When the Si-Ge pair (Si_N–Ge_Si) in β-N4Si3 [P6_3/m] (charge +2, spin 1/2, on the N site with 3 Si at a mean 1.74 Å, about Cs symmetry, nucleus: N with 3 Si at 1.72 to 1.79 Å, 2.5 Å from the atom with the most spin, mean of 2 alike) is calculated with PBEsol on HSE06 geometries, the isotropic ¹⁴N hfcc is 9.60 MHz, the axial part b of the ¹⁴N hyperfine interaction (A∥ = a_iso + 2b) is 1.79 MHz, the ¹⁴N nuclear quadrupole coupling constant is -1.15 MHz and the integrated spin magnetization in the atom's Voronoi volume is 0.039 electrons.
We ran r2SCAN+rVV10//rev-vdW-DF2 on the reaction Mo((CH3)3CN)2(N(CH3)2)2* + O* → Mo((CH3)3CN)2(CH3NCH2)(N(CH3)2)* + OH* on Mo(321) precovered with 7.8 O per nm² (1.67 nm² cell) (remark: the same calculation in rev-vdW-DF2 missed its lab check on clean surfaces' barriers; the layer rearranges into a higher form than its reference, and a lower one may exist; the clean surface's cell may differ in width; the clean surface's value is doubtful) and found that its coverage-induced shift of the transition-state energy from its clean-surface value, both relative to the gas phase is 3.42 eV.
When an In atom (bonded to 6 O, and to O of the surface) of intact adsorbed In(acac)3 on hydroxylated α-Al2O3(0001) (15.3 bridging OH/nm²) (coverage 0.73 per nm²) is calculated with PBEsol ΔSCF on r2SCAN+rVV10 geometries (remark: not checked against measurements), the core-level In 3d5/2 binding-energy shift (relative to In bonded to 6 O in gaseous In(acac)3) is -0.38 eV.
When oxygen interstitial near the interface between monoclinic HfO2(001) and amorphous SiO2 (5.2 Å into the amorphous SiO2 from interface 2, bonded to 1 O + 2 Si at charge +1, bonded to 2 Si at charge -2) is calculated with hybrid DFT (HSE06) (remark: one site in one model; one charge is only metastable; this method missed its lab check), the trap energy above the monoclinic HfO2 valence band, +1/0 transition is -0.21 eV, the (+1/0) defect level below EC of monoclinic HfO2 is 5.90 eV, the thermodynamic transition level ε(+1/0) relative to the valence band maximum of amorphous SiO2 is 0.39 eV and the EC − Et (+1/0, a-SiO2) is 7.08 eV.
When an O atom (bonded to 1 In, 2 Ga and 1 Zn; 2.41 Å from the defect) at an O vacancy with one H 2.1 Å away (charge -1; as H on metal; the missing O was bonded to 1 In and 2 Ga; the metals nearest to the vacant site are Ga at 1.6 Å, Ga at 1.6 Å, In at 2.3 Å, Ga at 3.5 Å and Ga at 3.8 Å) in amorphous In-Ga-Zn oxide (In:Ga:Zn = 2:3:1) is calculated with DFT (r2SCAN) (remark: not checked against measurements; a learned potential made the glass; metals trap two of the electrons, and in HSE06 such forms are almost never as stable as charge +1; without the cell's charged background, about 0.2 eV higher per unit of positive charge; with the core hole its sign may differ), the initial-state oxygen 1s core-electron binding energy minus its mean value in the film without defects is 1.22 eV and the initial-state ΔBE(O 1s) vs. the same atom without the defect is 0.14 eV.
When Ta_Mo in freestanding 1L MoS2 (2H phase, biaxial strain ε = −2%) is calculated with hybrid DFT (HSE06), the thermodynamically stable charge state with the Fermi level at mid-gap is -1 e, the highest stable charge state is 0.00 e and the most negative stable charge state is -1 e.
When the reaction O-SiMe2Cl* + NH3 → O-SiMe2(NH2)* + HCl (co-reactant's ligand exchange; following O-H* + SiMe2Cl2 → O-SiMe2Cl* + HCl; the grafted Si is bonded to one O of the surface) on SiO2(101) (α-cristobalite, 4.9 single silanols/nm²) (1.63 nm² cell) is calculated with RPBE//r2SCAN+rVV10 (remark: not checked against measurements), the initial-state adsorption energy ΔE_ads (negative if energetically favourable) is -0.30 eV, the ΔE from infinitely separated reactants to infinitely separated products is 0.45 eV, the net energy change from isolated reactants to isolated products at the most favorable site examined is 0.35 eV, the reaction energy ΔE from non-interacting reactants to adsorbed products, desorption not included is 0.27 eV and the energy change on desorption of the product molecule (adsorbed → gas) is 0.18 eV.
When the gas-phase proton-transfer reaction Mo(NH2)2Cl3 + NH3 → Mo(NH2)3Cl2 + HCl is calculated with ωB97X-D3(BJ), the ΔrS(298 K, 1 bar) is -7.8 J/(mol K) and the ΔZPE_rxn is -7.9 kJ/mol.
When cation–anion codoped Pca2₁ HfO2 (Gd on 12.5% of cation sites, F on 6.25% of anion sites) (stress-free, one quasi-random Hf28Gd4O60F4 cell, single domain, axis 1 the long one and 3 along the polarization as counted from fluorite) is calculated with DFT (r2SCAN) (remark: not checked against measurements), the d33 is -1.6 pm/V, the d31 is -2.4 pm/V, the d32 is -1.5 pm/V, the d15 is -2.3 pm/V, the d24 is 7.5 pm/V and the d33,f with in-plane substrate clamping, along c is -2.90 pm/V.
When Au incorporated on the Al sublattice (Au_Al) in AlAs8Ga7 [F-43m] (an ordered alloy, with the pure elements as reservoirs) is calculated with r2SCAN with HSE06 band edges (remark: not checked against measurements), the defect formation energy at mid-gap is 2.48 eV and the equilibrium charge state for a mid-gap Fermi level is -1 e.
We ran PBEsol on r2SCAN geometries on an La atom inserted into amorphous SnO2 (Fermi level at mid-gap) (remark: not checked against measurements; a learned potential made the glass) and found that its most stable charge state is 3 e.
We ran optB88-vdW//rev-vdW-DF2 on the surface reaction SiH4* → SiH3* + H* on nickel-terminated δ-Ni2Si(100) (axes b < a < c) precovered with 13.4 silicon atoms/nm² (1.05 nm² cell) (remark: the same calculation in rev-vdW-DF2 missed its lab check on clean surfaces' barriers; the surface itself rearranges) and found that its forward activation barrier from the adsorbed reactant is 0.72 eV, its reverse barrier referenced to the products adsorbed separately is 1.87 eV and its TS energy vs. gas-phase reactant is 0.38 eV.
When the reaction IrCp(CO)2* → Ir(cyclo[CCHCHCHCH])(CO)2* + H* on Ir(211) precovered with 7.7 O per nm² (1.82 nm² cell) is calculated with optB88-vdW//rev-vdW-DF2 (remark: the same calculation in rev-vdW-DF2 missed its lab check on clean surfaces' barriers; an adsorbed state may be short-lived; further bonds break past the saddle), the forward activation barrier from the adsorbed reactant is 0.74 eV.
When CoCp2 adsorbed on bare β-Ga2O3(010) (coverage 0.73 per nm², reacted: split into CoC5H5 (on O) and C5H5 (on Ga), 5 Co-C bonds opened) is calculated with r2SCAN+rVV10 (remark: not checked against measurements; the surface is metastable, as it has a lower form; other products may be lower), the reactive adsorption energy E_ads vs. gas-phase adsorbate (more negative = stronger binding) is -2.35 eV.
We ran PBE0-D3(BJ)//ωB97X-D3(BJ) on the gas-phase protolysis Ru(CH3)Cp(CO)2 + CH3OH → Ru(CH3O)Cp(CO)2 + CH4 (remark: the same calculation in ωB97M-V missed its lab check on activation energies) and found that its 298 K enthalpy of the transition structure for elementary step 1 of 2 on the singlet PES relative to infinitely separated reactants is 142.9 kJ/mol.
We ran PBEsol on HSE06 geometries on interstitial H (charge -1; 0.7 Å into the amorphous SiO2 from the interface at the Si face (0001) of 4H-SiC; nearest its centre are H at 0.0 Å, Si at 1.5 Å and H at 2.0 Å) in a stack of nitrided SiO2 on the (0001) and (000-1) faces of 4H-SiC (remark: atoms' shifts narrowly missed their lab check; one small model of the interface) and found that its initial-state Si 2p binding energy shift due to the defect, for a single atom 3.5 Å from the defect centre is -0.30 eV.
When Si2H6/(CH3)3CN-covered tetragonal MoSi2(112) (Si-terminated, 2.4 (CH3)3CN/nm²) (1.65 nm² cell) is calculated with r2SCAN+rVV10//rev-vdW-DF2 (remark: the same calculation in rev-vdW-DF2 missed its lab check on clean surfaces; the clean surface's cell may differ in width), the adsorption energy penalty vs. the clean surface (positive = weaker binding) is 0.04 eV.
When the vacancy-W pair (v_O–W_Hf) in monoclinic HfO2 (charge +1, spin 1/2, on the O site with 4 Hf at a mean 2.20 Å, about C1 symmetry, nucleus: Hf with 7 O at 2.04 to 2.23 Å, 3.38 Å from the atom with the most spin) is calculated with hybrid DFT (HSE06) (remark: hardly checked against measurements for such a metal; the isotropic part lacks core polarization), the ¹⁷⁷Hf principal hyperfine coupling constant (smallest in magnitude) is 22.4 MHz, the ¹⁷⁷Hf HFC principal value Aii (second largest in magnitude) is 23.1 MHz and the ¹⁷⁷Hf principal hyperfine coupling constant (largest in magnitude) is 24.7 MHz.
We ran r2SCAN+rVV10 on a shorted capacitor of wurtzite Al0.67Sc0.33N (0001) between Mo(110) electrodes (8 cation planes thick, ordered alloy with zigzag chains of the rarer cation, bcc Mo strained to fit the film, abrupt single-domain model, with 1/3 N removed and 1/3 O added for each outermost cation at its top interface, polarized away from the top interface, at the interface that the polarization points toward) (remark: not checked against measurements) and found that its areal density of Al(film)–Mo(electrode) contacts is 19.3 per nm², its shortest Al(film)–Mo(electrode) distance is 2.75 Å, its mean contact distance d(Al_film–Mo_electrode) is 2.99 Å, its areal density of Sc(film)–Mo(electrode) contacts is 15.7 per nm², its shortest Sc(film)–Mo(electrode) distance is 2.76 Å and its mean contact distance d(Sc_film–Mo_electrode) is 3.43 Å.
We ran DFT (r2SCAN) on Ta substituting for Al at the Σ5 (310)[001] symmetric tilt grain boundary in L12 Al3Sc (substituting for Al 2.5 Å from the boundary plane, one solute atom per 1.06 nm²) (remark: not checked against measurements) and found that its E_seg vs. substitutional solute in bulk Al3Sc (E_seg < 0: segregation favored) is -1.01 eV.
When a Ga atom (neighbours O at 1.86, 1.88 and 1.89 Å; H at 1.62 Å; nearest metal Zn at 2.93 Å; 1.62 Å from the defect) at an O vacancy holding two H (charge 0; as two H on metals; the missing O was bonded to 1 Ga and 3 Zn; nearest metals Ga at 1.8 Å, Zn at 2.1 Å, Zn at 2.2 Å, Zn at 3.1 Å and Zn at 3.2 Å) in amorphous ternary oxide containing gallium and zinc in a mole ratio of 1 to 2 is calculated with HSE06 on r2SCAN geometries (remark: such values missed their lab check; a learned potential made the glass; includes a lasting rearrangement of the glass), the C_Q (e²qQ/h) of ⁷¹Ga is 11.9 MHz and the asymmetry parameter η of the electric field gradient tensor is 0.54.
When an In atom (neighbours O at 2.06, 2.13, 2.19, 2.22 and 2.22 Å; nearest metal Ga at 3.04 Å; 1.96 Å from the defect) at an O vacancy (charge +2; the missing O was bonded to 2 In, 1 Ga and 1 Zn; nearest metals In at 2.0 Å, Ga at 2.1 Å, In at 2.6 Å, Zn at 2.8 Å and Zn at 3.2 Å) in amorphous 3:1:2 indium-gallium-zinc oxide is calculated with LAK ΔSCF on r2SCAN geometries (remark: not checked against measurements; a learned potential made the glass; includes a lasting rearrangement of the glass; without the cell's charged background, about 0.2 eV higher per unit of positive charge), the EB(In 3d) − ⟨EB(In 3d, defect-free film)⟩ is 0.39 eV.
We ran DD-PBE0 on HSE06 geometries on the vacancy-Mg pair (v_N–Mg_Al) in wurtzite AlN [P6_3mc] (charge +1, spin 1/2, about Cs symmetry, nucleus: Al with 4 N at 1.87 to 1.92 Å, 2.98 Å from the atom with the most spin, mean of 2 alike) (remark: the isotropic part lacks core polarization) and found that its ²⁷Al isotropic hyperfine coupling constant is 6.91 MHz and its axial part b of the aluminum-27 hyperfine interaction (A∥ = A_iso + 2b) is 0.56 MHz.
We ran B2GP-PLYP-D3(BJ)//ωB97X-D3(BJ) on the gas-phase ion-pair formation e⁻ + Hf(vinyl)(NMe2)3 → Hf(NMe2)3⁺ + C2H3⁻ + e⁻ (remark: not checked against measurements) and found that its thermodynamic energy threshold E_thr at 0 K is 8.51 eV.